First-principles data

ωB97M-V/SMD//B3LYP-D4 run on second transition state in the aqueous cleavage of the Si-N bond of Si(OH)3-NHSiH3 (a cluster model of silicon nitride) by water (helped by ethylenediamine), 3 further explicit waters, etchant at 1 mol/L, associative path; at this point: H transfer finished: Wiberg bond order between the central Si and the leaving N = 0.48, IAO partial charge of the central Si = 1.82 e, charge of the departing N atom in the intrinsic atomic orbital basis = -1.06 e
ωB97M-V/SMD//B3LYP-D4 run on third intermediate in the aqueous cleavage of the Si-N bond of Si(NH2)3-NHSiF3 (a cluster model of silicon nitride) by acid hydrolysis with H3O⁺, 3 further explicit waters, etchant at 1 mol/L, associative path; at this point: adduct finished: Wiberg bond order between the central Si and the leaving N = 0.62, IAO partial charge of the central Si = 1.73 e, charge of the departing N atom in the intrinsic atomic orbital basis = -1.21 e
ωB97M-V/SMD//B3LYP-D4 run on first transition state in the aqueous cleavage of the Si-N bond of Si(OH)3-NH2 (a cluster model of silicon nitride) by H3PO4 with H3O⁺, 3 further explicit waters, etchant at 1 mol/L, its parts already together, associative path; at this point: Si-O forms finished: Wiberg bond order between the central Si and the leaving N = 0.51, IAO partial charge of the central Si = 1.89 e, charge of the departing N atom in the intrinsic atomic orbital basis = -0.78 e, bond order (Wiberg) of the nascent Si–O bond = 0.21
ωB97M-V/SMD//B3LYP-D4 run on first transition state in the aqueous cleavage of the Si-N bond of Si(OH)3-NHSi(OH)3 (a cluster model of silicon nitride) by acid hydrolysis with H3O⁺, 3 further explicit waters, etchant at 1 mol/L, associative path; at this point: Si-O forms finished: Wiberg bond order between the central Si and the leaving N = 0.52, IAO partial charge of the central Si = 1.88 e, charge of the departing N atom in the intrinsic atomic orbital basis = -0.97 e, bond order (Wiberg) of the nascent Si–O bond = 0.20
ωB97M-V/SMD//B3LYP-D4 run on intermediate that forms as H3PO4 cleaves the Si–N bond of an aqueous Si(CH2SiH3)(OH)2-NHSiH3 cluster representing SiCN, 3 further explicit waters, etchant at 1 mol/L, associative path; at this point: adduct finished: Wiberg bond order between the central Si and the leaving N = 0.35, IAO partial charge of the central Si = 1.76 e, charge of the departing N atom in the intrinsic atomic orbital basis = -0.94 e
ωB97M-V/SMD//B3LYP-D4 run on the fourth transition state in the aqueous cleavage of the Si-N bond of Si(NH2)3-NH2 (a cluster model of silicon nitride) by water (helped by H3PO4), 3 further explicit waters, etchant at 1 mol/L, associative path; at this point: Si-N breaks finished: Wiberg bond order between the central Si and the leaving N = 0.05, IAO partial charge of the central Si = 1.82 e, charge of the departing N atom in the intrinsic atomic orbital basis = -0.87 e
ωB97M-V/SMD//B3LYP-D4 run on the second transition state in the aqueous cleavage of the Si-N bond of Si(NHSiH3)F2-NHSiH3 (a cluster model of silicon nitride) by water (helped by H3PO4), 3 further explicit waters, etchant at 1 mol/L, associative path; at this point: 2 H transfers finished: Wiberg bond order between the central Si and the leaving N = 0.76, IAO partial charge of the central Si = 1.88 e, charge of the departing N atom in the intrinsic atomic orbital basis = -1.17 e
ωB97M-V/SMD//B3LYP-D4 run on second reaction intermediate for Si–N bond cleavage by NH3 in the silicon nitride cluster model Si(NH2)2F-NHSiH3 in aqueous solution, 3 further explicit waters, etchant at 1 mol/L, associative path; at this point: adduct finished: Wiberg bond order between the central Si and the leaving N = 0.73, IAO partial charge of the central Si = 1.80 e, charge of the departing N atom in the intrinsic atomic orbital basis = -1.19 e, bond order (Wiberg) of the new Si–O linkage = 0.74
ωB97M-V/SMD//B3LYP-D4 run on transition state in the aqueous cleavage of the Si-N bond of Si(CH3)3-NHSiH3 (a cluster model of SiCN) by water (helped by H3PO4), 3 further explicit waters, etchant at 1 mol/L, direct path with no adduct; at this point: Si-O forms, Si-N breaks and H transfer finished: Wiberg bond order between the central Si and the leaving N = 0.12, IAO partial charge of the central Si = 1.52 e, charge of the departing N atom in the intrinsic atomic orbital basis = -0.99 e, bond order (Wiberg) of the nascent Si–O bond = 0.50
ωB97M-V/SMD//B3LYP-D4 run on first intermediate in the aqueous cleavage of the Si-N bond of Si(OSiH3)2(NH2)-NHSiH3 (a cluster model of silicon oxynitride) by water, 3 further explicit waters, in pure water, associative path; at this point: adduct finished: Wiberg bond order between the central Si and the leaving N = 0.72, IAO partial charge of the central Si = 1.80 e, charge of the departing N atom in the intrinsic atomic orbital basis = -1.17 e
ωB97M-V/SMD//B3LYP-D4 run on intermediate in the aqueous cleavage of the Si-N bond of Si(NH2)3-NH2 (a cluster model of silicon nitride) by HF, 3 further explicit waters, etchant at 1 mol/L, associative path; at this point: adduct finished: Wiberg bond order between the central Si and the leaving N = 0.39, IAO partial charge of the central Si = 1.78 e, charge of the departing N atom in the intrinsic atomic orbital basis = -0.77 e, bond order (Wiberg) of the new Si–F linkage = 0.49
ωB97M-V/SMD//B3LYP-D4 run on second transition state in the aqueous cleavage of the Si-N bond of Si(NHSiH3)2(OH)-NHSiH3 (a cluster model of silicon nitride) by NH2OH (by its O), 3 further explicit waters, etchant at 1 mol/L, associative path; at this point: H transfer finished: Wiberg bond order between the central Si and the leaving N = 0.79, IAO partial charge of the central Si = 1.72 e, charge of the departing N atom in the intrinsic atomic orbital basis = -1.16 e
ωB97M-V/SMD//B3LYP-D4 run on first transition state of Si-N bond breaking in the aqueous etching of SiCN by HF (modeled with the Si(OH)3-NHCH3 cluster), 3 further explicit waters, etchant at 1 mol/L, associative path; at this point: Si-F forms finished: Wiberg bond order between the central Si and the leaving N = 0.50, IAO partial charge of the central Si = 1.89 e, charge of the departing N atom in the intrinsic atomic orbital basis = -0.63 e, bond order (Wiberg) of the nascent Si–F bond = 0.17
ωB97M-V/SMD//B3LYP-D4 run on third intermediate in the aqueous cleavage of the Si-N bond of Si(NH2)2F-NHSiH3 (a cluster model of silicon nitride) by F⁻, 3 further explicit waters, etchant at 1 mol/L, associative path; at this point: adduct finished: Wiberg bond order between the central Si and the leaving N = 0.58, IAO partial charge of the central Si = 1.81 e, charge of the departing N atom in the intrinsic atomic orbital basis = -1.16 e, bond order (Wiberg) of the new Si–O linkage = 0.58
ωB97M-V/SMD//B3LYP-D4 run on fourth transition state in the aqueous cleavage of the Si-N bond of Si(NH2)F2-N(SiH3)2 (a cluster model of silicon nitride) by HF, 3 further explicit waters, etchant at 1 mol/L, associative path; at this point: Si-N breaks finished: Wiberg bond order between the central Si and the leaving N = 0.14, IAO partial charge of the central Si = 1.97 e, charge of the departing N atom in the intrinsic atomic orbital basis = -1.16 e
ωB97M-V/SMD//B3LYP-D4 run on first TS along the Si-N cleavage path for attack of HF on the silicon nitride model cluster Si(NH2)2F-NHSiH3 (solvent: water), 6 further explicit waters, etchant at 1 mol/L, associative path; at this point: Si-F forms finished: Wiberg bond order between the central Si and the leaving N = 0.82, IAO partial charge of the central Si = 1.89 e, charge of the departing N atom in the intrinsic atomic orbital basis = -1.19 e, bond order (Wiberg) of the nascent Si–F bond = 0.06
ωB97M-V/SMD//B3LYP-D4 run on second transition state in the aqueous cleavage of the Si-N bond of Si(OH)3-NH2 (a cluster model of silicon nitride) by water, 4 further explicit waters, in pure water, associative path; at this point: 2 H transfers finished: Wiberg bond order between the central Si and the leaving N = 0.43, IAO partial charge of the central Si = 1.86 e, charge of the departing N atom in the intrinsic atomic orbital basis = -0.76 e
ωB97M-V/SMD//B3LYP-D4 run on third intermediate in the aqueous cleavage of the Si-N bond of SiF3-NHSiH3 (a cluster model of silicon nitride) by H2PO4⁻, 3 further explicit waters, etchant at 1 mol/L, associative path; at this point: adduct finished: Wiberg bond order between the central Si and the leaving N = 0.43, IAO partial charge of the central Si = 1.93 e, charge of the departing N atom in the intrinsic atomic orbital basis = -0.94 e
ωB97M-V/SMD//B3LYP-D4 run on first intermediate in the aqueous cleavage of the Si-N bond of SiF3-N(SiH3)2 (a cluster model of silicon nitride) by HF2⁻ with NH4⁺, 3 further explicit waters, etchant at 1 mol/L, its parts already together, associative path; at this point: adduct finished: Wiberg bond order between the central Si and the leaving N = 0.76, IAO partial charge of the central Si = 1.98 e, charge of the departing N atom in the intrinsic atomic orbital basis = -1.33 e
ωB97M-V/SMD//B3LYP-D4 run on first transition state in the aqueous cleavage of the Si-N bond of Si(NHSiH3)2F-NHSiH3 (a cluster model of silicon nitride) by HF with H3O⁺, 3 further explicit waters, etchant at 1 mol/L, its parts already together, associative path; at this point: Si-F forms finished: Wiberg bond order between the central Si and the leaving N = 0.56, IAO partial charge of the central Si = 1.86 e, charge of the departing N atom in the intrinsic atomic orbital basis = -0.96 e, bond order (Wiberg) of the nascent Si–F bond = 0.10
ωB97M-V/SMD//B3LYP-D4 run on fifth intermediate in the aqueous cleavage of the Si-N bond of Si(NH2)2F-N(SiH3)2 (a cluster model of silicon nitride) by water (helped by H3PO4), 3 further explicit waters, etchant at 1 mol/L, associative path; at this point: adduct finished: Wiberg bond order between the central Si and the leaving N = 0.60, IAO partial charge of the central Si = 1.79 e, charge of the departing N atom in the intrinsic atomic orbital basis = -1.32 e
ωB97M-V/SMD//B3LYP-D4 run on the third transition state in the aqueous cleavage of the Si-N bond of Si(NHSiH3)2(NH2)-NH2 (a cluster model of silicon nitride) by F⁻, 3 further explicit waters, etchant at 1 mol/L, associative path; at this point: Si-N breaks finished: Wiberg bond order between the central Si and the leaving N = 0.14, IAO partial charge of the central Si = 1.81 e, charge of the departing N atom in the intrinsic atomic orbital basis = -0.84 e
ωB97M-V/SMD//B3LYP-D4 run on second intermediate formed during Si–N scission of the Si3N4 model cluster SiH(OH)2-NHSiH3 by HF2⁻ in water, 3 further explicit waters, etchant at 1 mol/L, associative path; at this point: adduct finished: Wiberg bond order between the central Si and the leaving N = 0.38, IAO partial charge of the central Si = 1.66 e, charge of the departing N atom in the intrinsic atomic orbital basis = -0.95 e, bond order (Wiberg) of the new Si–F linkage = 0.50
ωB97M-V/SMD//B3LYP-D4 run on transition state in the aqueous cleavage of the Si-N bond of Si(OH)3-NHBH2 (a cluster model of SiBN) by water (helped by H3PO4), 3 further explicit waters, etchant at 1 mol/L, direct path with no adduct; at this point: Si-O forms and Si-N breaks finished: Wiberg bond order between the central Si and the leaving N = 0.43, IAO partial charge of the central Si = 1.90 e, charge of the departing N atom in the intrinsic atomic orbital basis = -0.85 e, bond order (Wiberg) of the nascent Si–O bond = 0.19
ωB97M-V/SMD//B3LYP-D4 run on fifth transition state in the aqueous cleavage of the Si-N bond of Si(NH2)2F-NHSiH3 (a cluster model of silicon nitride) by F⁻, 3 further explicit waters, etchant at 1 mol/L, associative path; at this point: Si-N breaks finished: Wiberg bond order between the central Si and the leaving N = 0.18, IAO partial charge of the central Si = 1.85 e, charge of the departing N atom in the intrinsic atomic orbital basis = -0.98 e
ωB97M-V/SMD//B3LYP-D4 run on the second transition state in the aqueous cleavage of the Si-N bond of Si(NH2)3-NHSiH3 (a cluster model of silicon nitride) by HF with HCl, 3 further explicit waters, etchant at 1 mol/L, its parts already together, associative path; at this point: Si-O forms finished: Wiberg bond order between the central Si and the leaving N = 0.73, IAO partial charge of the central Si = 1.78 e, charge of the departing N atom in the intrinsic atomic orbital basis = -1.20 e, bond order (Wiberg) of the nascent Si–O bond = 0.14
ωB97M-V/SMD//B3LYP-D4 run on third transition state in the aqueous cleavage of the Si-N bond of Si(NH2)3-N(SiH3)2 (a cluster model of silicon nitride) by two HF, 3 further explicit waters, etchant at 1 mol/L, its parts already together, associative path; at this point: Si-F forms finished: Wiberg bond order between the central Si and the leaving N = 0.67, IAO partial charge of the central Si = 1.77 e, charge of the departing N atom in the intrinsic atomic orbital basis = -1.33 e, bond order (Wiberg) of the nascent Si–F bond = 0.14
ωB97M-V/SMD//B3LYP-D4 run on the second intermediate in the aqueous cleavage of the Si-N bond of Si(OH)3-NHSiH3 (a cluster model of silicon nitride) by acid hydrolysis with H3O⁺, 3 further explicit waters, etchant at 1 mol/L, associative path; at this point: adduct finished: Wiberg bond order between the central Si and the leaving N = 0.40, IAO partial charge of the central Si = 1.86 e, charge of the departing N atom in the intrinsic atomic orbital basis = -0.94 e
ωB97M-V/SMD//B3LYP-D4 run on first transition state in the aqueous cleavage of the Si-N bond of Si(NH2)3-NHSiH3 (a cluster model of silicon nitride) by HF with H3PO4, 3 further explicit waters, etchant at 1 mol/L, its parts already together, associative path; at this point: Si-F forms (remark: the vibrations don't confirm a saddle) finished: Wiberg bond order between the central Si and the leaving N = 0.89, IAO partial charge of the central Si = 1.80 e, charge of the departing N atom in the intrinsic atomic orbital basis = -1.17 e, bond order (Wiberg) of the nascent Si–F bond = 0.08
ωB97M-V/SMD//B3LYP-D4 run on first transition state in the aqueous cleavage of the Si-N bond of Si(NH2)2F-NHSiH3 (a cluster model of silicon nitride) by water (helped by acetic acid), 3 further explicit waters, etchant at 1 mol/L, associative path; at this point: Si-O forms finished: Wiberg bond order between the central Si and the leaving N = 0.81, IAO partial charge of the central Si = 1.85 e, charge of the departing N atom in the intrinsic atomic orbital basis = -1.20 e, bond order (Wiberg) of the nascent Si–O bond = 0.17
ωB97M-V/SMD//B3LYP-D4 run on third intermediate in the aqueous cleavage of the Si-N bond of Si(NH2)2F-NHSiH3 (a cluster model of silicon nitride) by NH3, 3 further explicit waters, etchant at 1 mol/L, associative path; at this point: adduct finished: Wiberg bond order between the central Si and the leaving N = 0.61, IAO partial charge of the central Si = 1.76 e, charge of the departing N atom in the intrinsic atomic orbital basis = -1.17 e, bond order (Wiberg) of the new Si–O linkage = 0.58
ωB97M-V/SMD//B3LYP-D4 run on sixth transition state in the aqueous cleavage of the Si-N bond of SiF3-NHSiH3 (a cluster model of silicon nitride) by water (helped by F⁻), 3 further explicit waters, etchant at 1 mol/L, associative path; at this point: Si-N breaks and H transfer finished: Wiberg bond order between the central Si and the leaving N = 0.08, IAO partial charge of the central Si = 1.99 e, charge of the departing N atom in the intrinsic atomic orbital basis = -1.00 e